Simulation summary

methylated amorphous SiO2 with 2.8 Si-CH3/nm² and 1.4 OH/nm² (model of SiOCH), pyrrole adsorbed, A = 1.45 nm² per cell
functional: transition-state theory on optB88-vdW//r2SCAN+rVV10
remark: not checked against measurements; one patch of a glass that a learned potential made; the slab may have a lower form
Arrhenius activation energy for molecular desorption (250 °C): 0.69 eV
log10 of the molecular desorption rate constant in s⁻¹ at 150 °C: 7.9
log10 of the molecular desorption rate constant in s⁻¹ at 250 °C: 9.5
log10 of the molecular desorption rate constant in s⁻¹ at 350 °C: 10.5
log10 of the molecular desorption rate constant in s⁻¹ at 450 °C: 11.3